Calculated properties

Task: estimate the ωB97X-D3(BJ) result for GeH4 + SiHCl → GeH3SiH2Cl (insertion, gas phase).
Answer: Hirshfeld charge of the germanium atom in the product 0.18 e and Hirshfeld charge of the silicon atom in the product 0.25 e